isolated neutral B–S diatomic system, lowest electronic state found, relative to the separate atoms; scalar-relativistic ωB97M-V (remark: not checked against measurements); interaction energy ΔE_int at 0.07 Å: 10365.0 eV; interaction energy ΔE_int at 0.1 Å: 6155.6 eV; interaction energy ΔE_int at 0.125 Å: 4332.0 eV; interaction energy ΔE_int at 0.15 Å: 3210.1 eV; interaction energy ΔE_int at 0.2 Å: 1958.3 eV; interaction energy ΔE_int at 0.25 Å: 1291.9 eV
isolated neutral C–Ge diatomic system, lowest electronic state found, relative to the separate atoms; scalar-relativistic ωB97M-V (remark: not checked against measurements); interaction energy ΔE_int at 0.125 Å: 9194.9 eV; interaction energy ΔE_int at 0.15 Å: 6630.5 eV; interaction energy ΔE_int at 0.2 Å: 3761.3 eV; interaction energy ΔE_int at 0.25 Å: 2346.9 eV; interaction energy ΔE_int at 0.3 Å: 1580.9 eV; interaction energy ΔE_int at 0.35 Å: 1115.4 eV
isolated neutral As–W diatomic system, lowest electronic state found, relative to the separate atoms; scalar-relativistic r2SCAN (remark: not checked against measurements); interaction energy ΔE_int at 0.35 Å: 8407.4 eV; interaction energy ΔE_int at 0.4 Å: 5710.8 eV; interaction energy ΔE_int at 0.45 Å: 4016.2 eV; interaction energy ΔE_int at 0.5 Å: 2887.6 eV; interaction energy ΔE_int at 0.6 Å: 1516.5 eV; interaction energy ΔE_int at 0.7 Å: 833.5 eV
isolated neutral Ge–Ta diatomic system, lowest electronic state found, relative to the separate atoms; scalar-relativistic CCSD(T) (remark: not checked against measurements; lacks spin-orbit coupling, which matters here); interaction energy ΔE_int at 1.6 Å: 10.59 eV; interaction energy ΔE_int at 1.8 Å: 2.136 eV; interaction energy ΔE_int at 2 Å: -1.444 eV; interaction energy ΔE_int at 2.2 Å: -2.653 eV
isolated neutral Cr–Ge diatomic system, lowest electronic state found, relative to the separate atoms; scalar-relativistic CCSD(T) (remark: not checked against measurements); interaction energy ΔE_int at 2 Å: -0.315 eV; interaction energy ΔE_int at 2.2 Å: -1.124 eV
isolated neutral C–Pb diatomic system, lowest electronic state found, relative to the separate atoms; scalar-relativistic ωB97M-V (remark: not checked against measurements; lacks spin-orbit coupling, which matters here); interaction energy ΔE_int at 0.8 Å: 158.5 eV; interaction energy ΔE_int at 0.9 Å: 97.35 eV; interaction energy ΔE_int at 1 Å: 60.53 eV; interaction energy ΔE_int at 1.1 Å: 37.56 eV; interaction energy ΔE_int at 1.2 Å: 22.89 eV; interaction energy ΔE_int at 1.3 Å: 13.43 eV
isolated neutral Li–Tc diatomic system, lowest electronic state found, relative to the separate atoms; scalar-relativistic r2SCAN (remark: not checked against measurements; r2SCAN's free Tc atom has a configuration that isn't the lowest in CCSD(T)); interaction energy ΔE_int at 2 Å: -0.390 eV; interaction energy ΔE_int at 2.2 Å: -0.913 eV
isolated neutral Ar–Te diatomic system, lowest electronic state found, relative to the separate atoms; scalar-relativistic LDA (remark: not checked against measurements); interaction energy ΔE_int at 0.6 Å: 980.3 eV; interaction energy ΔE_int at 0.7 Å: 584.9 eV; interaction energy ΔE_int at 0.8 Å: 368.4 eV; interaction energy ΔE_int at 0.9 Å: 244.3 eV; interaction energy ΔE_int at 1 Å: 165.7 eV; interaction energy ΔE_int at 1.1 Å: 113.6 eV
isolated neutral Tc–Cs diatomic system, lowest electronic state found, relative to the separate atoms; scalar-relativistic CCSD(T) (remark: not checked against measurements); interaction energy ΔE_int at 0.8 Å: 663.0 eV; interaction energy ΔE_int at 0.9 Å: 423.1 eV; interaction energy ΔE_int at 1 Å: 276.7 eV; interaction energy ΔE_int at 1.1 Å: 181.2 eV; interaction energy ΔE_int at 1.2 Å: 120.2 eV; interaction energy ΔE_int at 1.3 Å: 79.66 eV
isolated neutral Sc–Ba diatomic system, lowest electronic state found, relative to the separate atoms; scalar-relativistic r2SCAN (remark: not checked against measurements); interaction energy ΔE_int at 1.2 Å: 82.38 eV; interaction energy ΔE_int at 1.3 Å: 56.62 eV; interaction energy ΔE_int at 1.4 Å: 39.38 eV; interaction energy ΔE_int at 1.5 Å: 27.27 eV; interaction energy ΔE_int at 1.6 Å: 18.62 eV; interaction energy ΔE_int at 1.8 Å: 8.299 eV
an isolated pair of neutral K and Rb atoms, lowest electronic state found, relative to the separate atoms; scalar-relativistic Hartree-Fock (remark: not checked against measurements); interaction energy ΔE_int at 3.25 Å: 0.532 eV; interaction energy ΔE_int at 3.5 Å: 0.324 eV
isolated neutral S–Sr diatomic system, lowest electronic state found, relative to the separate atoms; scalar-relativistic CCSD(T) (remark: not checked against measurements); interaction energy ΔE_int at 0.2 Å: 11183.9 eV; interaction energy ΔE_int at 0.25 Å: 6854.8 eV; interaction energy ΔE_int at 0.3 Å: 4468.8 eV; interaction energy ΔE_int at 0.35 Å: 3084.6 eV; interaction energy ΔE_int at 0.4 Å: 2231.0 eV; interaction energy ΔE_int at 0.45 Å: 1638.8 eV
isolated neutral Mo–Pt diatomic system, lowest electronic state found, relative to the separate atoms; scalar-relativistic r2SCAN (remark: not checked against measurements); interaction energy ΔE_int at 0.8 Å: 682.6 eV; interaction energy ΔE_int at 0.9 Å: 405.5 eV; interaction energy ΔE_int at 1 Å: 244.6 eV
isolated neutral Y–Mo diatomic system, lowest electronic state found, relative to the separate atoms; scalar-relativistic PBE0 (remark: not checked against measurements); interaction energy ΔE_int at 2.2 Å: -1.326 eV
isolated neutral O–Bi diatomic system, lowest electronic state found, relative to the separate atoms; scalar-relativistic MP2 (remark: not checked against measurements; lacks spin-orbit coupling, which matters here); interaction energy ΔE_int at 0.9 Å: 133.8 eV; interaction energy ΔE_int at 1 Å: 83.72 eV; interaction energy ΔE_int at 1.1 Å: 51.30 eV; interaction energy ΔE_int at 1.2 Å: 29.65 eV; interaction energy ΔE_int at 1.3 Å: 15.83 eV; interaction energy ΔE_int at 1.4 Å: 7.174 eV
isolated neutral K–Xe diatomic system, lowest electronic state found, relative to the separate atoms; scalar-relativistic r2SCAN (remark: not checked against measurements); interaction energy ΔE_int at 1.2 Å: 97.28 eV; interaction energy ΔE_int at 1.3 Å: 70.00 eV; interaction energy ΔE_int at 1.4 Å: 51.51 eV; interaction energy ΔE_int at 1.5 Å: 38.18 eV; interaction energy ΔE_int at 1.6 Å: 28.45 eV; interaction energy ΔE_int at 1.8 Å: 15.85 eV
isolated neutral Mg–Cr diatomic system, lowest electronic state found, relative to the separate atoms; scalar-relativistic CCSD(T) (remark: not checked against measurements); interaction energy ΔE_int at 1 Å: 64.43 eV; interaction energy ΔE_int at 1.1 Å: 42.14 eV; interaction energy ΔE_int at 1.2 Å: 27.92 eV; interaction energy ΔE_int at 1.3 Å: 19.20 eV; interaction energy ΔE_int at 1.4 Å: 13.36 eV; interaction energy ΔE_int at 1.5 Å: 9.477 eV
an isolated pair of neutral Ba and Au atoms, lowest electronic state found, relative to the separate atoms; scalar-relativistic Hartree-Fock (remark: not checked against measurements); interaction energy ΔE_int at 0.4 Å: 9211.1 eV; interaction energy ΔE_int at 0.45 Å: 6455.4 eV; interaction energy ΔE_int at 0.5 Å: 4681.1 eV; interaction energy ΔE_int at 0.6 Å: 2614.8 eV; interaction energy ΔE_int at 0.7 Å: 1515.5 eV; interaction energy ΔE_int at 0.8 Å: 921.3 eV
isolated neutral H–Ba diatomic system, lowest electronic state found, relative to the separate atoms; scalar-relativistic r2SCAN (remark: not checked against measurements); interaction energy ΔE_int at 1.2 Å: 6.014 eV; interaction energy ΔE_int at 1.3 Å: 3.446 eV; interaction energy ΔE_int at 1.4 Å: 1.625 eV; interaction energy ΔE_int at 1.5 Å: 0.315 eV; interaction energy ΔE_int at 1.6 Å: -0.633 eV; interaction energy ΔE_int at 1.8 Å: -1.795 eV
isolated neutral H–Rb diatomic system, lowest electronic state found, relative to the separate atoms; scalar-relativistic CCSD(T) (remark: not checked against measurements); interaction energy ΔE_int at 0.25 Å: 484.5 eV; interaction energy ΔE_int at 0.3 Å: 328.7 eV; interaction energy ΔE_int at 0.35 Å: 236.0 eV; interaction energy ΔE_int at 0.4 Å: 175.9 eV; interaction energy ΔE_int at 0.45 Å: 134.0 eV; interaction energy ΔE_int at 0.5 Å: 103.3 eV
isolated neutral Sb–Lu diatomic system, lowest electronic state found, relative to the separate atoms; scalar-relativistic r2SCAN (remark: not checked against measurements); interaction energy ΔE_int at 0.4 Å: 8019.2 eV; interaction energy ΔE_int at 0.45 Å: 5510.6 eV; interaction energy ΔE_int at 0.5 Å: 3897.4 eV; interaction energy ΔE_int at 0.6 Å: 2106.6 eV; interaction energy ΔE_int at 0.7 Å: 1203.8 eV; interaction energy ΔE_int at 0.8 Å: 707.4 eV
isolated neutral Ti–Kr diatomic system, lowest electronic state found, relative to the separate atoms; scalar-relativistic PBE0 (remark: not checked against measurements); interaction energy ΔE_int at 0.25 Å: 8470.7 eV; interaction energy ΔE_int at 0.3 Å: 5547.3 eV; interaction energy ΔE_int at 0.35 Å: 3855.8 eV; interaction energy ΔE_int at 0.4 Å: 2666.0 eV; interaction energy ΔE_int at 0.45 Å: 1873.1 eV; interaction energy ΔE_int at 0.5 Å: 1359.3 eV
isolated neutral O–Zn diatomic system, lowest electronic state found, relative to the separate atoms; scalar-relativistic PBE0 (remark: not checked against measurements); interaction energy ΔE_int at 0.9 Å: 50.71 eV; interaction energy ΔE_int at 1 Å: 29.42 eV; interaction energy ΔE_int at 1.1 Å: 16.23 eV; interaction energy ΔE_int at 1.2 Å: 8.201 eV; interaction energy ΔE_int at 1.3 Å: 3.472 eV; interaction energy ΔE_int at 1.4 Å: 0.822 eV
isolated neutral Sr–Ta diatomic system, lowest electronic state found, relative to the separate atoms; scalar-relativistic PBE0 (remark: not checked against measurements; lacks spin-orbit coupling, which matters here); interaction energy ΔE_int at 1.8 Å: 7.520 eV; interaction energy ΔE_int at 2 Å: 3.052 eV; interaction energy ΔE_int at 2.2 Å: 1.049 eV; interaction energy ΔE_int at 2.4 Å: 0.086 eV; interaction energy ΔE_int at 2.6 Å: -0.351 eV
an isolated pair of neutral Y and Pd atoms, lowest electronic state found, relative to the separate atoms; scalar-relativistic Hartree-Fock (remark: not checked against measurements); interaction energy ΔE_int at 0.7 Å: 889.9 eV; interaction energy ΔE_int at 0.8 Å: 535.2 eV; interaction energy ΔE_int at 0.9 Å: 318.9 eV; interaction energy ΔE_int at 1 Å: 192.8 eV; interaction energy ΔE_int at 1.1 Å: 118.8 eV; interaction energy ΔE_int at 1.2 Å: 74.22 eV
isolated neutral Rb–Tc diatomic system, lowest electronic state found, relative to the separate atoms; scalar-relativistic Hartree-Fock (remark: not checked against measurements); interaction energy ΔE_int at 1.4 Å: 40.64 eV; interaction energy ΔE_int at 1.5 Å: 28.37 eV; interaction energy ΔE_int at 1.6 Å: 19.96 eV; interaction energy ΔE_int at 1.8 Å: 10.56 eV; interaction energy ΔE_int at 2 Å: 6.091 eV; interaction energy ΔE_int at 2.2 Å: 3.763 eV
isolated neutral S–Tl diatomic system, lowest electronic state found, relative to the separate atoms; scalar-relativistic LDA (remark: not checked against measurements); interaction energy ΔE_int at 0.3 Å: 7603.4 eV; interaction energy ΔE_int at 0.35 Å: 5128.5 eV; interaction energy ΔE_int at 0.4 Å: 3569.5 eV; interaction energy ΔE_int at 0.45 Å: 2538.8 eV; interaction energy ΔE_int at 0.5 Å: 1846.9 eV; interaction energy ΔE_int at 0.6 Å: 1043.3 eV
isolated neutral I–Pt diatomic system, lowest electronic state found, relative to the separate atoms; scalar-relativistic MP2 (remark: not checked against measurements); interaction energy ΔE_int at 0.45 Å: 6143.7 eV; interaction energy ΔE_int at 0.5 Å: 4441.1 eV; interaction energy ΔE_int at 0.7 Å: 1439.8 eV; interaction energy ΔE_int at 0.8 Å: 859.9 eV; interaction energy ΔE_int at 0.9 Å: 534.2 eV; interaction energy ΔE_int at 1 Å: 339.2 eV
isolated neutral Zr–Au diatomic system, lowest electronic state found, relative to the separate atoms; scalar-relativistic MP2 (remark: not checked against measurements); interaction energy ΔE_int at 0.35 Å: 10637.6 eV; interaction energy ΔE_int at 0.8 Å: 684.2 eV; interaction energy ΔE_int at 0.9 Å: 412.1 eV; interaction energy ΔE_int at 1 Å: 252.7 eV; interaction energy ΔE_int at 1.1 Å: 157.4 eV; interaction energy ΔE_int at 1.2 Å: 99.30 eV
isolated neutral Kr–Ru diatomic system, lowest electronic state found, relative to the separate atoms; scalar-relativistic PBE0 (remark: not checked against measurements; the basis may hold a barely bound electron too tightly); interaction energy ΔE_int at 0.35 Å: 6518.9 eV
an isolated pair of neutral Br and Pd atoms, lowest electronic state found, relative to the separate atoms; scalar-relativistic ωB97M-V (remark: not checked against measurements); interaction energy ΔE_int at 2.2 Å: -2.183 eV
isolated neutral Li–Ga diatomic system, lowest electronic state found, relative to the separate atoms; scalar-relativistic MP2 (remark: not checked against measurements); interaction energy ΔE_int at 0.07 Å: 11313.8 eV; interaction energy ΔE_int at 0.1 Å: 6625.3 eV; interaction energy ΔE_int at 0.125 Å: 4621.3 eV; interaction energy ΔE_int at 0.15 Å: 3366.3 eV; interaction energy ΔE_int at 0.2 Å: 1924.2 eV; interaction energy ΔE_int at 0.25 Å: 1180.9 eV